Compound; Space group; System; Method; Remark; Calculated band-gap energy [eV]; experimental value
PbGe3S4; Pm; -; HSE06; -; 1.34; -
Al4PbCaO8; Imm2; -; HSE06; -; 5.25; -
AgGaTe2; P-4m2; -; HSE06; -; 0.55; AgGaTe2 (chalcopyrite, I-42d): band gap = 1.32 eV (direct)
Zn2In2O5; R3m; -; DD-r2SCANH with spin-orbit coupling; -; 3.22; Zn2In2O5 (phase not stated): band gap = 2.9 eV (3.6e+20 carriers per cm³)
SnZrY; P4/nmm; -; r2SCAN; -; 0.00; -
chalcopyrite copper indium sulfide; -; -; HSE06+D3; -; 1.39; band gap = 1.55 eV (chalcopyrite, direct)
Ga8RuSc2; P4/mmm; -; r2SCAN; -; 0.00; -
Be2ZnSe3; Cc; -; an optimally tuned hybrid with spin-orbit coupling; -; 4.01; -
Nb8Ti8GaSb7O48; P1; -; r2SCANh; -; 3.29; -
Sn2Ca3O7; Cmc21; -; r2SCAN0; -; 5.87; -
Nb4SiB; P4/mcc; -; r2SCAN; -; 0.00; -
Pr5Eu; Cmmm; -; r2SCAN; 4f levels left out; 0.00; -
CdInAsTe; R3m; -; HSE06; -; 0.37; -
CdHgSbCl; Pmma; -; HSE06; -; 1.46; -
HgPrCsTe3; Cmcm; -; HSE06; 4f levels left out; 1.70; -
RhAgS2; P21/m; start: r²SCAN; GW (G0W0@r2SCAN); -; 1.33; -